| compound | symmetry | case | functional | avg. surface energy γs [J/m^2] | mean tensile surface stress averaged over in-plane directions [N/m] |
|---|---|---|---|---|---|
| Sc2MnRh5B2 | P4/mbm | (100) surface, ending in MnRh over Rh and, on the other side, ending in Rh over B | r2SCAN | 2.27 | 1.8 |